First-principles data

wurtzite magnesium telluride, iridium dopant on a magnesium site, 6.25% Ir doping by HSE → lattice parameter a 4.559 Å, cell parameter along the c axis 7.429 Å, average distance from the dopant site to its 4 nearest neighbors 2.667 Å, ΔV_atom/V_atom -1.029 %
L12 Pt3Sn (space group Pm-3m), Sb substituting for Sn, 1 in 8 by r²SCAN → lattice parameter a 4.028 Å, average distance from the dopant site to its 12 nearest neighbors 2.852 Å, ΔV_atom/V_atom 0.193 %
ScFe4Ga (space group F-43m), Co substituting for Fe, 1 in 16 by r²SCAN → lattice parameter a 6.903 Å, average distance from the dopant site to its 6 nearest neighbors 2.427 Å, ΔV_atom/V_atom -0.763 %
Ti3NbZn8 (space group P3m1), silver dopant on a zinc site (site 1 of 4), sublattice concentration 1/24 by r²SCAN → lattice parameter a 5.044 Å, cell parameter along the c axis 8.100 Å, average distance from the dopant site to its 6 nearest neighbors 2.570 Å, ΔV_atom/V_atom 0.831 %
AgGaBr2I2 (space group P1) by HSE → lattice parameter a 6.573 Å, unit cell dimension b 6.617 Å, cell parameter along the c axis 7.123 Å
2H beta-gallium monoselenide, lithium dopant on a gallium site, sublattice concentration 1/16 by rVV10 → lattice parameter a 3.874 Å, cell parameter along the c axis 15.86 Å, average distance from the dopant site to its 4 nearest neighbors 2.527 Å, ΔV_atom/V_atom -0.419 %
BaZrN2 (space group I-42d), carbon dopant on a nitrogen site, 6.25% C doping by r²SCAN → lattice parameter a 6.010 Å, cell parameter along the c axis 8.700 Å, average distance from the dopant site to its 2 nearest neighbors 2.206 Å, ΔV_atom/V_atom 1.057 %
CuMnBiSe3 (space group P21/m) by r²SCAN (remark: not the ground state) → lattice parameter a 8.098 Å, unit cell dimension b 4.042 Å, cell parameter along the c axis 8.609 Å, theoretical density 6.885 g/cm³, average nearest-neighbor distance 2.594 Å, β (conventional cell) 104.9 degrees
1T-SiTe2 (space group P-3m1), Ni substituting for Si, 1 in 9 by r2SCAN+rVV10 → lattice parameter a 3.762 Å, average distance from the dopant site to its 6 nearest neighbors 2.605 Å, ΔV_atom/V_atom -1.599 %
NaBa4B3N6 (space group Im-3m), potassium dopant on a barium site, sublattice concentration 1/16 by r²SCAN → lattice parameter a 7.907 Å, average distance from the dopant site to its 6 nearest neighbors 2.956 Å, ΔV_atom/V_atom -0.234 %
A15 Mo3Pt, nickel dopant on a platinum site, sublattice concentration 1/8 by r²SCAN → lattice parameter a 4.970 Å, average distance from the dopant site to its 12 nearest neighbors 2.722 Å, ΔV_atom/V_atom -0.877 %
ScTiNi4Al2 (space group Amm2) by r²SCAN → lattice parameter a 7.815 Å, unit cell dimension b 4.026 Å, cell parameter along the c axis 6.977 Å, theoretical density 5.772 g/cm³, average nearest-neighbor distance 2.462 Å, average distance between Al and its 6 nearest neighbours 2.415 Å